Simulation summary

Formula, Space group, System, Method, Remark, Result
CoPTe, Pbca, -, DFT-r2SCAN, -, hole mass (harmonic mean over directions) 0.517 m_e; shear modulus (Hill average) 99.46 GPa; Young's modulus (Hill average) 234.0 GPa; Poisson's ratio (Hill average) 0.176; longitudinal speed of sound in a polycrystal 5.957 km/s; transverse speed of sound in a polycrystal 3.735 km/s
orthorhombic LaAuOS, Cmme, "Vac_O[0] defect, 32-atom supercell", r2SCAN+D4, "doubtful: the moment doesn't fit the electron count, so bands are partly filled on this k-mesh", calculated widest gap near the Fermi level 0.463 eV; calculated gap between filled and empty levels 0.000 eV
hexagonal Hf3Pd2In3, P-62m, -, DFT-PBEsol, -, volume 19.5 Å³/atom
hexagonal Zr2Sn, P63/mmc, "Mo_Zr defect (11-fold site), site fraction 1/24", DFT-r2SCAN, -, substitution energy 1.89 eV
rhombohedral RuTlF6 (11-20) surface, R-3m, film 15.5 angstroms in thickness, SevenNet-0 (machine-learned potential), -, surface energy 0.08 J/m2
monoclinic ordered In0.1Ga0.1Al0.8As0.4Sb0.6, Pm, -, revTPSS, -, calculated band gap 0.17 eV
trigonal Pb6SSe2Te3, P3m1, "Sb_Pb defect (site 1 of 6), site fraction 1/18", DFT-r2SCAN, -, substitution energy 1.74 eV
TaNbW2Co12, P3m1, "neutral Co vacancy (next to 8 Co, 2 Nb, 1 Ta and 1 W), 48-atom cell, from the pure elements", SOGGA, doubtful: it includes the strain energy of another functional's geometry, formation energy 2.44 eV
monoclinic Hg3Zn3S4Se2, Cm, -, DFT-r2SCAN, -, lattice constant a 15.02 Å; lattice constant b 4.023 Å; lattice constant c 9.748 Å
tetragonal Ca5Ag4Zn, P4/mmm, -, DFT-PBEsol, -, density of states within about 0.2 eV of the Fermi level 0.726 states/eV per atom; shear modulus (Hill average) 15.97 GPa; Young's modulus (Hill average) 42.44 GPa; elastic constant C11 52.61 GPa; elastic constant C12 39.03 GPa; elastic constant C13 32.82 GPa
Cd2HgSeTe2, Cmc21, -, DFT-PBEsol, without LO-TO splitting, highest zone-center phonon frequency 182 cm-1
orthorhombic IrF4 (010) surface, Fdd2, film 16.7 angstroms in thickness, DFT-PBEsol, -, density of states within about 0.2 eV of the Fermi level 0.486 states/eV per atom; spin polarisation near the Fermi level -92.56 %; largest spin moment on one atom 1.323 μB
Ta2BP, P63/mmc, -, PET-OMAD-S (machine-learned potential), -, lowest optical phonon at the zone centre (negative if imaginary) 95.29 cm⁻¹
monoclinic In4Al3As6Sb, Cm, "Zn_In defect (site 1 of 4), site fraction 1/12", SevenNet-0 (machine-learned potential), -, substitution energy -0.14 eV
Hf2CrRh, P4/mmm, -, DFT-PBEsol, -, volume 16.3 Å³/atom
monoclinic Zr4AlGe7, C2, -, GAM, -, density of states within about 0.4 eV of the Fermi level 0.231 states/eV per atom